{"formula": "imiterite (Ag2HgS2)", "case": "(011) surface", "xc": "DFT-r2SCAN", "remark": "on (011), next to Ag and S", "dissociative adsorption barrier of gas-phase H2 (r2SCAN) [eV]": 1.009, "final-state energy for H2 dissociation onto adjacent sites (r2SCAN) [eV]": 0.97, "r2SCAN saddle-point energy for H2 dissociation [eV]": 1.01}
{"formula": "UMoSi (112)", "sg": "Pnma, #62", "xc": "DFT-r2SCAN", "remark": "on (112), with the saddle 0.66 eV below the gas", "dissociative adsorption barrier of gas-phase H2 (r2SCAN) [eV]": 0}
{"formula": "scheelite zirconium germanate (101)", "xc": "DFT-r2SCAN", "remark": "on (101), next to O and Zr", "dissociative adsorption barrier of gas-phase H2 (r2SCAN) [eV]": 0.357, "energy barrier for H2 dissociation from the molecularly adsorbed state (r²SCAN) [eV]": 0.57, "r2SCAN saddle-point energy for H2 dissociation [eV]": 0.36, "final-state energy for H2 dissociation onto adjacent sites (r2SCAN) [eV]": -0.29}
{"formula": "zinc-blende magnesium telluride (110)", "xc": "DFT-r2SCAN", "remark": "on (110), next to Mg and Te", "dissociative adsorption barrier of gas-phase H2 (r2SCAN) [eV]": 1.564, "energy barrier for H2 dissociation from the molecularly adsorbed state (r²SCAN) [eV]": 1.66, "r2SCAN saddle-point energy for H2 dissociation [eV]": 1.56, "final-state energy for H2 dissociation onto adjacent sites (r2SCAN) [eV]": 1.52}
{"formula": "LaPd2O4 (211)", "sg": "I41/a, #88", "xc": "DFT-r2SCAN", "remark": "on (211), with the saddle 0.53 eV below the gas", "dissociative adsorption barrier of gas-phase H2 (r2SCAN) [eV]": 0}
{"formula": "Zn2VO4 (001)", "sg": "P4122, #91", "xc": "DFT-r2SCAN", "remark": "on (001), next to O and Zn", "dissociative adsorption barrier of gas-phase H2 (r2SCAN) [eV]": 0.752, "energy barrier for H2 dissociation from the molecularly adsorbed state (r²SCAN) [eV]": 0.88, "r2SCAN saddle-point energy for H2 dissociation [eV]": 0.75, "final-state energy for H2 dissociation onto adjacent sites (r2SCAN) [eV]": -0.21}
{"formula": "Ga4Sb3As (102)", "sg": "I-42m, #121", "xc": "DFT-r2SCAN", "remark": "on (102), next to Ga and Sb", "dissociative adsorption barrier of gas-phase H2 (r2SCAN) [eV]": 0.936, "final-state energy for H2 dissociation onto adjacent sites (r2SCAN) [eV]": 0.15, "r2SCAN saddle-point energy for H2 dissociation [eV]": 0.94}
{"formula": "LaYMg6", "sg": "R-3m", "case": "(01-18) surface", "xc": "DFT-r2SCAN", "remark": "on (01−18), with the saddle 0.18 eV below the gas", "dissociative adsorption barrier of gas-phase H2 (r2SCAN) [eV]": 0}
{"formula": "TmAgTe2 (11-20)", "sg": "P3m1, #156", "xc": "DFT-r2SCAN", "remark": "on (11−20), next to Ag, Te and Tm", "dissociative adsorption barrier of gas-phase H2 (r2SCAN) [eV]": 1.014, "energy barrier for H2 dissociation from the molecularly adsorbed state (r²SCAN) [eV]": 1.22, "r2SCAN saddle-point energy for H2 dissociation [eV]": 1.01, "final-state energy for H2 dissociation onto adjacent sites (r2SCAN) [eV]": 0.55}
{"formula": "CsGeTaS5 (011)", "sg": "P-1, #2", "xc": "DFT-r2SCAN", "remark": "on (011), next to Cs, S and Ta", "dissociative adsorption barrier of gas-phase H2 (r2SCAN) [eV]": 1.734, "r2SCAN saddle-point energy for H2 dissociation [eV]": 1.73}
{"formula": "HfTaSe (001)", "sg": "P4/nmm, #129", "xc": "DFT-r2SCAN", "remark": "on (001), next to Hf and Se", "dissociative adsorption barrier of gas-phase H2 (r2SCAN) [eV]": 2.64, "final-state energy for H2 dissociation onto adjacent sites (r2SCAN) [eV]": 2.60, "r2SCAN saddle-point energy for H2 dissociation [eV]": 2.64}
{"formula": "Ni4Zn3Si (110)", "sg": "Im-3m, #229", "xc": "DFT-r2SCAN", "remark": "on the Ni2ZnSi side of (110), nearest to Ni", "dissociative adsorption barrier of gas-phase H2 (r2SCAN) [eV]": 0.097}
{"formula": "Cu13Si2", "sg": "P-1", "case": "(031) surface", "xc": "DFT-r2SCAN", "remark": "on (031), next to Cu", "dissociative adsorption barrier of gas-phase H2 (r2SCAN) [eV]": 0.409, "final-state energy for H2 dissociation onto adjacent sites (r2SCAN) [eV]": -0.71, "r2SCAN saddle-point energy for H2 dissociation [eV]": 0.41}
{"formula": "AgSn2As3 (010)", "sg": "Cc, #9", "xc": "DFT-r2SCAN", "remark": "on (010), next to As and Sn", "dissociative adsorption barrier of gas-phase H2 (r2SCAN) [eV]": 0.787, "final-state energy for H2 dissociation onto adjacent sites (r2SCAN) [eV]": -0.54, "r2SCAN saddle-point energy for H2 dissociation [eV]": 0.79}
{"formula": "stannite Cu2ZnGeS4", "sg": "I-42m", "case": "(110) surface", "xc": "DFT-r2SCAN", "remark": "on (110), next to S and Zn", "dissociative adsorption barrier of gas-phase H2 (r2SCAN) [eV]": 0.694, "energy barrier for H2 dissociation from the molecularly adsorbed state (r²SCAN) [eV]": 0.79, "r2SCAN saddle-point energy for H2 dissociation [eV]": 0.69}
{"formula": "Mn3Pt7 (510)", "sg": "C2/m, #12", "xc": "DFT-r2SCAN", "remark": "on (510), next to Mn and Pt", "dissociative adsorption barrier of gas-phase H2 (r2SCAN) [eV]": 0.412, "r2SCAN saddle-point energy for H2 dissociation [eV]": 0.41}
{"formula": "Hg3TeS2", "sg": "Cc", "case": "(010) surface", "xc": "DFT-r2SCAN", "remark": "on (010), next to Hg and S", "dissociative adsorption barrier of gas-phase H2 (r2SCAN) [eV]": 1.029, "final-state energy for H2 dissociation onto adjacent sites (r2SCAN) [eV]": 0.47, "r2SCAN saddle-point energy for H2 dissociation [eV]": 1.03}
{"formula": "Zr5O2N", "sg": "C2/c", "case": "(311) surface", "xc": "DFT-r2SCAN", "remark": "on (311), with the saddle 0.43 eV below the gas", "dissociative adsorption barrier of gas-phase H2 (r2SCAN) [eV]": 0}
{"formula": "ZrTaN (110)", "sg": "P4/nmm, #129", "xc": "the study of a molecule's splitting in DFT (r2SCAN, on a path from the gas that only a learned potential relaxed)", "remark": "on (110)", "dissociative adsorption barrier of gas-phase H2 (r2SCAN) [eV]": 0}
{"formula": "Ti2IrGa3 (0001)", "sg": "P63/mmc, #194", "xc": "DFT-r2SCAN", "remark": "on the Ti side of (0001), with the saddle 0.14 eV below the gas", "dissociative adsorption barrier of gas-phase H2 (r2SCAN) [eV]": 0}
{"formula": "InZr3N2 (0001)", "sg": "P63/mmc, #194", "xc": "DFT-r2SCAN", "remark": "on the Zr side of (0001), nearest to Zr", "dissociative adsorption barrier of gas-phase H2 (r2SCAN) [eV]": 0.094}
{"formula": "B2 LaIn (110)", "xc": "the study of a molecule's splitting in DFT (r2SCAN, on a path from the gas that only a learned potential relaxed)", "remark": "on (110)", "dissociative adsorption barrier of gas-phase H2 (r2SCAN) [eV]": 0}
{"formula": "HfMnSi (101)", "sg": "Pnma, #62", "xc": "DFT-r2SCAN", "remark": "on (101), with the saddle 0.32 eV below the gas", "dissociative adsorption barrier of gas-phase H2 (r2SCAN) [eV]": 0}
{"formula": "Mn7GeN2 (001)", "sg": "P4/mmm, #123", "xc": "DFT-r2SCAN", "remark": "on the Mn2N side of (001), next to Mn", "dissociative adsorption barrier of gas-phase H2 (r2SCAN) [eV]": 0.672, "final-state energy for H2 dissociation onto adjacent sites (r2SCAN) [eV]": 0.14, "r2SCAN saddle-point energy for H2 dissociation [eV]": 0.67}
{"formula": "MgHg3S4 (102)", "sg": "I-42m, #121", "xc": "DFT-r2SCAN", "remark": "on (102), next to Hg and S", "dissociative adsorption barrier of gas-phase H2 (r2SCAN) [eV]": 1.025, "energy barrier for H2 dissociation from the molecularly adsorbed state (r²SCAN) [eV]": 1.16, "r2SCAN saddle-point energy for H2 dissociation [eV]": 1.03, "final-state energy for H2 dissociation onto adjacent sites (r2SCAN) [eV]": 0.40}
{"formula": "A15 Ta3Au (111)", "xc": "DFT-r2SCAN", "remark": "on (111), with the saddle 0.28 eV below the gas", "dissociative adsorption barrier of gas-phase H2 (r2SCAN) [eV]": 0}
{"formula": "ditantalum silicide (Ta2Si)", "sg": "I4/mcm, #140", "case": "(101) surface", "xc": "the study of a molecule's splitting in DFT (r2SCAN, on a path from the gas that only a learned potential relaxed)", "remark": "on (101)", "dissociative adsorption barrier of gas-phase H2 (r2SCAN) [eV]": 0}
{"formula": "CsCr5S8", "sg": "C2/m", "case": "(001) surface", "xc": "DFT-r2SCAN", "remark": "on (001), next to Cr and S", "dissociative adsorption barrier of gas-phase H2 (r2SCAN) [eV]": 0.268, "energy barrier for H2 dissociation from the molecularly adsorbed state (r²SCAN) [eV]": 0.36, "r2SCAN saddle-point energy for H2 dissociation [eV]": 0.27, "final-state energy for H2 dissociation onto adjacent sites (r2SCAN) [eV]": 0.00}
{"formula": "In3GaSb4 (102)", "sg": "I-42m, #121", "xc": "DFT-r2SCAN", "remark": "on (102), next to In and Sb", "dissociative adsorption barrier of gas-phase H2 (r2SCAN) [eV]": 1.172, "final-state energy for H2 dissociation onto adjacent sites (r2SCAN) [eV]": 0.38, "r2SCAN saddle-point energy for H2 dissociation [eV]": 1.17}
{"formula": "Sr3Mg2In9 (100)", "sg": "Immm, #71", "xc": "DFT-r2SCAN", "remark": "on (100), next to In and Sr", "dissociative adsorption barrier of gas-phase H2 (r2SCAN) [eV]": 0.357, "energy barrier for H2 dissociation from the molecularly adsorbed state (r²SCAN) [eV]": 0.44, "r2SCAN saddle-point energy for H2 dissociation [eV]": 0.36, "final-state energy for H2 dissociation onto adjacent sites (r2SCAN) [eV]": -0.23}
{"formula": "Ba3Rh4Zn4 (110)", "sg": "I-43m, #217", "xc": "the study of a molecule's splitting in DFT (r2SCAN, on a path from the gas that only a learned potential relaxed)", "remark": "on (110)", "dissociative adsorption barrier of gas-phase H2 (r2SCAN) [eV]": 0}
{"formula": "hawleyite (cadmium sulfide)", "case": "(100) surface", "xc": "DFT-r2SCAN", "remark": "on (100), next to Cd and S", "dissociative adsorption barrier of gas-phase H2 (r2SCAN) [eV]": 0.968, "r2SCAN saddle-point energy for H2 dissociation [eV]": 0.97, "final-state energy for H2 dissociation onto adjacent sites (r2SCAN) [eV]": 0.36}